Simulation summary

compound & space group & system & functional & result \\
\hline
C (carbon) & Fd-3m & substitutional germanium impurity next to a substitutional magnesium impurity (Ge_C–Mg_C), charge +1, spin 1/2, about Cs symmetry, nucleus: C with 3 C at 1.47 to 1.64 Å, 1 Mg at 1.83 Å and 1 Ge at 2.35 Å, 3.01 Å from the atom with the most spin, mean of 2 alike & DD-PBE0 on HSE06 geometries & isotropic ¹³C hyperfine coupling a 7.99 MHz; axial ¹³C hyperfine coupling b (A∥ = a + 2b) 6.34 MHz; net spin on the atom (in its Voronoi cell) 0.049 electrons \\
4H-carborundum & - & carbon-on-silicon antisite defect next to an oxygen dopant on a carbon site (C_Si–O_C), 4H polytype, charge +1, spin 1/2, on the hexagonal site of C and the quasi-cubic site of Si, about Cs symmetry, nucleus: C with 3 C at 1.56 to 1.57 Å, part of the defect and with the most spin & hybrid DFT (HSE06) & isotropic ¹³C hyperfine coupling a 107 MHz; axial ¹³C hyperfine coupling b (A∥ = a + 2b) 61.5 MHz; net spin on the atom (in its Voronoi cell) 0.583 electrons; net s spin on the atom (in its PAW sphere) 0.027 electrons; net p spin on the atom (in its PAW sphere) 0.334 electrons \\